Calculated properties

r2SCAN+D3(BJ) predicts that InCu4La (space group F-43m) (-1% equibiaxial strain in (001)) has an atomic volume of 16.1 Å³/atom.
OFR2 gives ordered In0.5Ga0.5P (space group P3m1) (at 1 GPa) an atomic volume of 22.4 Å³/atom.